DFT results

With DFT (r2SCAN), we obtain for Nb$_{4}$Mo [I4/m, #87] (remark: without LO-TO splitting) a highest optical phonon frequency at Γ of 220 cm-1.

With DFT (r2SCAN), we obtain for In$_{2}$Al$_{5}$As$_{4}$Sb$_{3}$ [R3m, #160] a mass density of 4.502 g/cm3, a ⟨d$_{NN}$⟩ of 2.536 Å, a lattice parameter along the a axis of 4.245 Å, a unit-cell edge length c of 73.02 Å and an average In-site bond length (4 nearest neighbors) of 2.709 Å.